First-principles data

We ran GFN1-xTB (tight binding) on scandium gallium aluminum phosphide (ScGaAl2P4) (P4/mmm) (biaxially strained by +3% in the (001) plane) and found that its total energy per atom referenced to zero strain is 16.89 meV per atom and its mean in-plane normal stress in the tension-positive convention is 4.962 GPa.

When SnGeO4 (P21/c) (biaxially strained by -0.75% in the (100) plane) is calculated with PET-OMat-S (machine-learned potential), the total energy per atom referenced to zero strain is 1.172 meV per atom and the mean in-plane normal stress in the tension-positive convention is -2.295 GPa.

We ran DFT-PBE on sodium tantalum niobium oxide (Na2TaNbO6) (R3) (uniaxial strain ε = -0.75% along [0001]) and found that its total energy per atom referenced to zero strain is 0.367 meV per atom and its applied uniaxial stress (σ > 0 for tension) is -1.291 GPa.

When alpha-cristobalite silicon dioxide ([001], [100] shear strain component = +6.75%) is calculated with Vashishta (force field), the total energy per atom referenced to zero strain is 6.010 meV per atom and the shearing stress is 2.109 GPa.

We ran CHGNet 0.3.0 (machine-learned potential) on barium lanthanum silver sulfide (Ba2LaAg5S6) (C2/m) (biaxially strained by -1.2% in the (001) plane) and found that its total energy per atom referenced to zero strain is 1.127 meV per atom and its mean in-plane normal stress in the tension-positive convention is -0.609 GPa.

When copper gallium aluminum oxide (Cu2GaAlO4) (P-3m1) (biaxially strained by +3.6% in the (10-10) plane) is calculated with DFT-PBEsol, the total energy per atom referenced to zero strain is 33.69 meV per atom and the mean in-plane normal stress in the tension-positive convention is 13.53 GPa.

We ran DFT-PBE on RbAuSe (Cmcm) (+4.5% shear strain between [001] and [010]) and found that its total energy per atom referenced to zero strain is 1.658 meV per atom and its shearing stress is 0.329 GPa.

When the W-Mo compound W3Mo (P2/m) (uniaxial strain ε = -0.75% along [100]) is calculated with DFT (LDA) (remark: doubtful), the total energy per atom referenced to zero strain is 1.143 meV per atom.

When HfSn3Se8 (I-42m) (-0.75% biaxial strain in the (001) plane) is calculated with PET-OMAD-S (machine-learned potential), the total energy per atom referenced to zero strain is 0.869 meV per atom and the mean in-plane normal stress in the tension-positive convention is -0.774 GPa.

When barium calcium chromium oxide (BaCaCr2O6) (P4/mmm) ((001) biaxial strain, ε∥ = -3%, ε⊥ = 0) is calculated with MACE-MPA-0 (machine-learned potential) (remark: not the ground state), the total energy per atom referenced to zero strain is 23.97 meV per atom and the mean in-plane normal stress in the tension-positive convention is -11.58 GPa.

We ran SevenNet-l3i5 (machine-learned potential) on zinc orthotellurate (Zn3TeO6) (R3) (biaxially strained by -2.4% in the (0001) plane) and found that its total energy per atom referenced to zero strain is 12.69 meV per atom and its mean in-plane normal stress in the tension-positive convention is -7.667 GPa.

When indium gallium selenide (In3GaSe4) (P3m1) (uniaxial strain ε = -0.5% along [1-100]) is calculated with MACE-MPA-0+D3(BJ) (machine-learned potential), the total energy per atom referenced to zero strain is 0.134 meV per atom and the applied uniaxial stress (σ > 0 for tension) is -0.299 GPa.

We ran DFT-PBEsol on barium tin titanium oxide (Ba2SnTiO6) (P4/mmm) (biaxially strained by +1% in the (110) plane) and found that its total energy per atom referenced to zero strain is 2.519 meV per atom and its mean in-plane normal stress in the tension-positive convention is 3.289 GPa.

When a sheet of In3GaTe2Se2 (+2% uniaxial strain in its plane, at right angles to a shortest lattice vector, other dimensions held) is calculated with PET-OMAD-S (machine-learned potential), the total energy per atom referenced to zero strain is 2.009 meV per atom and the uniaxial membrane stress (negative in compression) is 0.886 N/m.

When lithium copper fluoride (LiCu2F5) (Cmcm) (uniaxial strain ε = +1.2% along [001]) is calculated with MACE-MPA-0 (machine-learned potential), the total energy per atom referenced to zero strain is 0.429 meV per atom and the applied uniaxial stress (σ > 0 for tension) is 0.888 GPa.

When Cu4SnSiO8 (P2/m) (-1.5% biaxial strain in the (001) plane) is calculated with DFT-PBE, the total energy per atom referenced to zero strain is 3.813 meV per atom and the mean in-plane normal stress in the tension-positive convention is -3.675 GPa.